DFT results

When AcNiSb (P63/mmc) is calculated with r2SCAN+rVV10, the calculated bandgap energy is 0.00 eV. When lanthanum calcium oxyborate (Ca₄LaO(BO₃)₃) (Cm) is calculated with DFT (r2SCAN), the dE_g/dP is 52.7 meV/GPa, the calculated hydrostatic deformation potential of the gap (dE_g/dlnV) is -5.40 eV, the calculated aV (lowest direct gap) is -5.40 eV and the bulk modulus −V(∂P/∂V) is 103 GPa. When Rb₂AmO₄ (I4/mmm) is calculated with DFT (r2SCAN), the ⟨V_Bader⟩(Rb) is 25.8 Å^3, the ⟨V_Bader⟩(Am) is 13.6 Å^3 and the ⟨V_Bader⟩(O) is 15.8 Å^3. When YInGe₂ (P4/mmm) is calculated with DFT (r2SCAN), the EFG tensor eigenvalue Vzz for Ge is 12.9 ×10²¹ V/m², the Ge quadrupolar asymmetry parameter ηQ is 0.22, the absolute value of eQV_zz/h at the germanium nucleus is 61.1 MHz and the frequency of the uppermost Ge NQR line is 10.2 MHz. We ran DFT (r2SCAN) on K₂HF (R3̄m) and found that its E_f is -1.61 eV atom⁻¹. When Cd₂Co₃O₈ (P1̄) is calculated with r2SCAN+U, the depth of the other spin channel's band edge below the valence band maximum is 0.08 eV and the energy of the other spin channel's band edge above the conduction band minimum is 0.02 eV. We ran DFT (r2SCAN) on HP-KB3O5 (C2/c) and found that its potassium 3p occupation number per atom is 6.0, its centre of gravity of the occupied K 3p states with respect to the top of the valence band is -11.43 eV, its boron 2p occupation number per atom is 1.1, its centre of gravity of the occupied B 2p states with respect to the top of the valence band is -5.30 eV, its oxygen 2p occupation number per atom is 4.9 and its centre of gravity of the occupied O 2p states with respect to the top of the valence band is -3.18 eV. We ran DFT (r2SCAN) on Y2Nb2Ge2C (I4/mmm) and found that its ⟨V_Bader⟩(Y) is 17.0 Å^3, its ⟨V_Bader⟩(Nb) is 15.0 Å^3, its ⟨V_Bader⟩(Ge) is 30.1 Å^3 and its ⟨V_Bader⟩(C) is 12.1 Å^3. We ran DFT (r2SCAN) on Am₂(CN₂)₃ (C2/m) and found that its E_f is -0.66 eV atom⁻¹. When K₂PaU₂Se₆ (C2/m) is calculated with r2SCAN+rVV10, the potassium 3p occupation number per atom is 6.0, the centre of gravity of the occupied K 3p states with respect to the top of the valence band is -14.81 eV, the protactinium 6d occupation number per atom is 2.4, the protactinium 5f occupation number per atom is 1.8, the centre of gravity of the occupied Pa 5f states with respect to the top of the valence band is -0.95 eV and the uranium 6d occupation number per atom is 2.0. We ran r2SCAN+rVV10 on Hg₄BeSe₅ (I4̄) and found that its electron band mass is 0.03 m_e. We ran DFT (r2SCAN) on Fe₁₅GaGe₄ (P4/mmm) (remark: metallic, and in good metals electrons carry most of the heat) and found that its ratio of bulk modulus to shear modulus is 2.29, its longitudinal elastic wave velocity (vl) is 5.66 km s⁻¹, its transverse sound velocity is 2.97 km s⁻¹, its Debye sound velocity vD is 3.32 km s⁻¹, its Debye temperature is 430 K and its amorphous limit of the lattice thermal conductivity is 1.2 W/(m K). We ran DFT (r2SCAN) on Y₂Ni₃Ge₂ (C2/m) and found that its elastic constant C46 is -5.4 GPa. When La₂YPt (Pnma) is calculated with DFT (r2SCAN), the E_f is -0.69 eV atom⁻¹. We ran r2SCAN+rVV10 on BiCrSe3 (P21/m) and found that its bismuth 6s occupation number per atom is 1.9, its centre of gravity of the occupied Bi 6s states with respect to the top of the valence band is -10.92 eV, its bismuth 6p occupation number per atom is 2.4, its chromium 3d occupation number per atom is 4.7, its centre of gravity of the occupied Cr 3d states with respect to the top of the valence band is -2.53 eV and its selenium 4p occupation number per atom is 4.5. We ran r2SCAN shifted to the HSE06 gap on KUSiO₅(OH) (P2₁) and found that its direct optical absorption onset E_onset at 1 μm⁻¹ is 4.38 eV, its calculated blueshift of the absorption onset from the bandgap is 0.17 eV, its direct optical absorption onset E_onset at 10 μm⁻¹ is 4.45 eV, its direct contribution to the absorption coefficient at 589 nm is 0.00 per μm and its ideal solar conversion efficiency of a 0.5 micron thick PV cell without phonon-assisted absorption is 0.0 %. When Rb₂CaTa₂O₇ (I4/mmm) is calculated with DFT (r2SCAN), the cohesive energy Ec including the spin-orbit interaction is 6.15 eV atom⁻¹. When BaMnSe3 (C2/c) is calculated with r2SCAN+rVV10, the absolute value of eQV_zz/h at the manganese nucleus is 11.2 MHz and the frequency of the uppermost Mn NQR line is 3.12 MHz. We ran DFT (r2SCAN) on Zr4CuSb7 (P4bm) and found that its calculated bandgap energy is 0.00 eV. We ran DFT (r2SCAN) on SrYb₂(PO₄)₂·2H₂O (C2/m) and found that its ⟨V_Bader⟩(Sr) is 18.2 Å^3, its ⟨V_Bader⟩(Yb) is 14.6 Å^3, its ⟨V_Bader⟩(H) is 1.8 Å^3, its ⟨V_Bader⟩(P) is 2.9 Å^3 and its ⟨V_Bader⟩(O) is 15.6 Å^3. When Ca5Ag2Bi5 (C2/m) is calculated with r2SCAN+rVV10, the real permittivity ε′ at 633 nm is 11 and the ε″(633 nm) is 20. When Hf₃Zr₃MnSb₂ (P6̄2m) is calculated with DFT (r2SCAN), the volume per atom is 21.4 Å^3/atom. We ran DFT (r2SCAN) on UIrGa (P6̄2m) and found that its N(EF) with SOC is 0.52 per eV per atom. We ran r2SCAN+rVV10 on Tl₂YNpSe₄ (P2/m) and found that its E_f is -1.49 eV atom⁻¹.